Calculations on ZnCr5Se8 (F-43m, No. 216) with r²SCAN yield a magnetic moment of 1.14 μB per atom.